We ran DFT (r2SCAN) on an O4 Pu1 Sr1(11-20) slab (space group R-3m) (film thickness 5.8 Å) and found that its max. atomic spin moment m_s is 3.296 Bohr magnetons.
We ran TM on Mo1 Te8 V2 W1 (space group P3m1) (remark: doubtful: the moment doesn't fit the electron count, so bands are partly filled on this k-mesh) and found that its max. atomic spin moment m_s is 0.979 Bohr magnetons.
When Al1 O6 Sc2 V1 (space group R3) is calculated with PBEsol+U, the max. atomic spin moment m_s is 1.840 Bohr magnetons.
When a (10-10) film of Rb2LiCrI6 (about 14 Å thick (on the ordered crystal's own axes), with Cl for the outermost I) is calculated with HSE03, the max. atomic spin moment m_s is 3.024 Bohr magnetons.
When LaFe3B4O12 (space group R32) is calculated with DFT (LDA) (remark: not the ground state), the max. atomic spin moment m_s is 4.191 Bohr magnetons.
When Cl6 K1 Na1 Os1 (space group P312) is calculated with CAM-B3LYP, the max. atomic spin moment m_s is 1.661 Bohr magnetons.
We ran vdW-DF-cx on MnGa2O4 (space group C2/m) (remark: not the ground state) and found that its max. atomic spin moment m_s is 4.516 Bohr magnetons. In experiments on MnGa2O4 (cubic, Fd-3m), the ordered moment is 3.6 μB (for Mn, 4.2 K).
When a hollandite-type manganese dioxide(110) slab (film thickness 20.6 Å) is calculated with DFT-PBEsol (remark: not the ground state), the max. atomic spin moment m_s is 2.594 Bohr magnetons.
When NiVO4 (space group Imma) is calculated with EV93, the max. atomic spin moment m_s is 0.778 Bohr magnetons.
We ran AM05+U on Cl5 Co1 Cs3 (space group I4/mcm) and found that its max. atomic spin moment m_s is 2.594 Bohr magnetons. Measurements on it find an ordered moment of 3.2 μB (tetragonal, for Co, neutron diffraction).
We ran hybrid DFT (HSE06) on a Fe1 Ga3 Mg2(110) slab (space group Cmcm) (film thickness 9.0 Å) (remark: doubtful: the result may have an error that comes from the set-up or the analysis) and found that its max. atomic spin moment m_s is 2.923 Bohr magnetons.
When Mn3 Rb2 Se4 (space group Ibam) is calculated with optB88-vdW (remark: not the ground state), the max. atomic spin moment m_s is 4.496 Bohr magnetons.